Computed values

VAu4 (I4/m, No. 87) was studied in GGA-PBEsol, where its electrical resistivity at 300 K equals 48.0 uOhm cm.
Within r²SCAN, L12 TiRh3 is found to have an electrical resistivity at 300 K of 12.0 uOhm cm.
Within PBEsol+SOC, TiP-type HfAs (P6_3/mmc, No. 194) is found to have an electrical resistivity at 300 K of 40.0 uOhm cm.
YCo2In (Pmma) was studied in GGA-PBEsol, where its electrical resistivity at 300 K equals 150.0 uOhm cm.